Computed values

| Compound | Space group | System | Theory | ΔE$_f$ [eV/atom] |
|---|---|---|---|---|
| AgNa$_3$S$_2$ | Ibam, no. 72 | - | r2SCANh | -1.05 |
| Pt$_2$Te$_3$ | R$\bar{3}$, no. 148 | - | optB86b-vdW | -0.26 |
| CoP2O7 | P21 | - | r2SCAN+U | -1.88 |
| SrLaNi4P4 | P4/mmm | no spin | DFT-r2SCAN | -0.96 |